Q: What does optB88-vdW//rev-vdW-DF2 give for H(ads) on Rh(111) carrying 1.9 preadsorbed hfac ligands per square nanometre (1.57 nm² cell, hfac: hexafluoroacetylacetonate) (remark: the same calculation in rev-vdW-DF2 missed its lab check on clean surfaces)?
A: The formation energy with H₂(g) as the reference state is -0.39 eV.

Task: estimate the r2SCAN+rVV10//rev-vdW-DF2 result for COOH* on Ir(211) at an EtCp precoverage of 1.6 nm⁻² (1.82 nm² cell) (remark: the same calculation in rev-vdW-DF2 missed its lab check on clean surfaces).
Answer: E_form (ref. H₂O(g), CH₄(g), H₂(g)) 0.67 eV